When a surface Hf atom (bonded to 5 O, and to F of the adsorbate; 1.0 Å below the adsorbate-free surface's top heavy atom) beside the adsorbed product of the step WF5* → WF4* + F* (earlier: WF6 dissociates at its bond to F) on clean m-HfO2(-111) (adsorbed at a surface density of 0.76 × 10¹⁴ per cm²) is calculated with PBEsol ΔSCF on r2SCAN+rVV10 geometries (remark: its lab check passed, but had no case like this; the product may have lower forms; less sure for a transition metal in a compound), the Hf 4f7/2 chemical shift referenced to the substrate's own Hf 4f7/2 line is 0.44 eV.
We ran PBEsol on the band of the O-H stretch of hydrogen-bonded OH bonded to Si (one mode per cell) at the reacting site after the step O-H* + (O)2Hf(C5H5)(NMe2)* → (O)3Hf(C5H5)* + HNMe2 (earlier: HfCp(NMe2)3 binds at O-H and loses NMe2 as HNMe2, then the grafted group loses NMe2 as HNMe2 to another O-H) on amorphous SiO2 surface model (OH coverage = 4.1 nm⁻²) (1.5 nm² surface cell) (remark: not checked against measurements; one small patch, and a learned potential made the glass; the product may have lower forms) and found that its IR band intensity per simulation cell (electric field along the surface normal) is 0.0 km/mol.